| Formula | Space group | Theory | Result |
|---|---|---|---|
| InAlS3 | P6_1 | r²SCAN | hydrostatic charge constant (dh) 1.1 pC/N; minimum principal strain per unit electric field along the polar axis -0.9 pC/N; highest piezoelectric charge constant in shear 3.4 pC/N; maximum thickness-shear electromechanical coupling coefficient k² 0.3 % |
| LaGaAlN3 | Cc | r²SCAN | hydrostatic charge constant (dh) 2.9 pC/N; highest piezoelectric charge constant in shear 16.3 pC/N; maximum thickness-shear electromechanical coupling coefficient k² 9.2 % |
| MgTiAs2O6 | P3m1 | r²SCAN | hydrostatic charge constant (dh) 5.8 pC/N; minimum principal strain per unit electric field along the polar axis 0.9 pC/N; highest piezoelectric charge constant in shear 10.7 pC/N; maximum thickness-shear electromechanical coupling coefficient k² 1.7 % |
| LiCaCuSiS4 | Pc | r²SCAN | hydrostatic charge constant (dh) 5.6 pC/N; highest piezoelectric charge constant in shear 53.5 pC/N; maximum thickness-shear electromechanical coupling coefficient k² 17.7 %; clamped-film sensing figure of merit 11.0 GV/m |